According to harmonic transition-state theory on r2SCAN+rVV10//rev-vdW-DF2, AlH3(N(CH3)3)* → AlH2(N(CH3)3)* + H* on Al/Ru-terminated RuAl(110) (remark: the same calculation in rev-vdW-DF2 missed its lab check on barriers; it probably has a faster way to split; the slab's lower magnetic state isn't used) has a log10 of the rate constant of the forward reaction in s⁻¹ at 200 °C of 12.8, a log10 of the rate constant of the forward reaction in s⁻¹ at 300 °C of 12.9, a log10 of the rate constant of the forward reaction in s⁻¹ at 400 °C of 13.0, a log10 of the reverse rate coefficient in s⁻¹ per surface site at 300 °C, for unit coverages of the reacting species of 8.4 and a log10 of the reaction probability per incident gas molecule at 300 °C of 0.0. According to rev-vdW-DF2, (CH3)3CNH2 adsorbed on Mo(110) precovered with 5.3 Br per nm² (1.12 nm² cell) (remark: this method missed its lab check on clean surfaces; the layer rearranges into a higher form than its reference, and a lower one may exist) has an E_ad (negative = bound) of -0.95 eV and an adsorption energy penalty vs. the clean surface (positive = weaker binding) of 0.39 eV.